Simulation summary

| Crystal | Space group | System | Method | Work function Φ [eV] |
|---|---|---|---|---|
| GaY<sub>3</sub>Se<sub>2</sub> | Immm, no. 71 | (010)-oriented surface, t<sub>film</sub> = 14.4 Å | r2SCAN meta-GGA | 3.37 |